DFT results

1. GaIr3Y3 [Cmcm]: r2SCAN average volume of yttrium atoms by Bader partitioning 15.3 Å3, average volume of iridium atoms by Bader partitioning 27.4 Å3, average volume of gallium atoms by Bader partitioning 16.4 Å3
2. GaZrLa [P4/nmm]: r2SCAN average volume of lanthanum atoms by Bader partitioning 27.7 Å3, average volume of zirconium atoms by Bader partitioning 20.1 Å3, average volume of gallium atoms by Bader partitioning 31.2 Å3
3. Bi3Pb3Ce2 [Pmmm]: r²SCAN+rVV10 average volume of cerium atoms by Bader partitioning 23.4 Å3, average volume of lead atoms by Bader partitioning 30.3 Å3, average volume of bismuth atoms by Bader partitioning 33.5 Å3
4. MnAg2SbSe4 [Pmn21]: r²SCAN+rVV10 average volume of silver atoms by Bader partitioning 23.5 Å3, average volume of manganese atoms by Bader partitioning 15.1 Å3, average volume of antimony atoms by Bader partitioning 26.2 Å3, average volume of selenium atoms by Bader partitioning 31.8 Å3
5. ZnV2Ti2 [I4/mmm]: r2SCAN average volume of titanium atoms by Bader partitioning 12.3 Å3, average volume of vanadium atoms by Bader partitioning 15.9 Å3, average volume of zinc atoms by Bader partitioning 19.2 Å3
6. Al2Cu5Ni [P4/mmm]: r2SCAN average volume of nickel atoms by Bader partitioning 14.3 Å3, average volume of copper atoms by Bader partitioning 13.4 Å3, average volume of aluminum atoms by Bader partitioning 6.6 Å3
7. ZnAuPt2 [P4/mmm]: r2SCAN average volume of platinum atoms by Bader partitioning 17.4 Å3, average volume of gold atoms by Bader partitioning 16.5 Å3, average volume of zinc atoms by Bader partitioning 9.8 Å3
8. Sc2Hf3ZrN6 [C2/m]: r2SCAN average volume of scandium atoms by Bader partitioning 8.9 Å3, average volume of hafnium atoms by Bader partitioning 10.9 Å3, average volume of zirconium atoms by Bader partitioning 11.6 Å3, average volume of nitrogen atoms by Bader partitioning 12.8 Å3
9. TiVMn2 [P4/mmm]: r2SCAN average volume of titanium atoms by Bader partitioning 10.1 Å3, average volume of vanadium atoms by Bader partitioning 11.7 Å3, average volume of manganese atoms by Bader partitioning 15.7 Å3
10. Bi2CeRb3Te6 [C2/m]: r²SCAN+rVV10 average volume of rubidium atoms by Bader partitioning 30.2 Å3, average volume of cerium atoms by Bader partitioning 23.3 Å3, average volume of bismuth atoms by Bader partitioning 26.8 Å3, average volume of tellurium atoms by Bader partitioning 49.7 Å3
11. CuNi3Hf4 [Pmm2]: r2SCAN average volume of hafnium atoms by Bader partitioning 14.5 Å3, average volume of nickel atoms by Bader partitioning 18.0 Å3, average volume of copper atoms by Bader partitioning 17.9 Å3
12. Ni12Sc2As7 [P-6]: r2SCAN average volume of scandium atoms by Bader partitioning 11.1 Å3, average volume of nickel atoms by Bader partitioning 11.4 Å3, average volume of arsenic atoms by Bader partitioning 16.5 Å3
13. In2Se5 [Cc]: r²SCAN+rVV10 average volume of indium atoms by Bader partitioning 19.6 Å3, average volume of selenium atoms by Bader partitioning 30.9 Å3
14. Au2Ru2La5 [Cmce]: r2SCAN average volume of lanthanum atoms by Bader partitioning 23.4 Å3, average volume of ruthenium atoms by Bader partitioning 27.2 Å3, average volume of gold atoms by Bader partitioning 34.7 Å3
15. Cu2Pt2Ni5 [C2/m]: r2SCAN average volume of nickel atoms by Bader partitioning 10.6 Å3, average volume of platinum atoms by Bader partitioning 16.8 Å3, average volume of copper atoms by Bader partitioning 10.4 Å3
16. CaTiF6 (calcium hexafluorotitanate) [Fm-3m]: r2SCAN average volume of calcium atoms by Bader partitioning 12.0 Å3, average volume of titanium atoms by Bader partitioning 6.4 Å3, average volume of fluorine atoms by Bader partitioning 16.9 Å3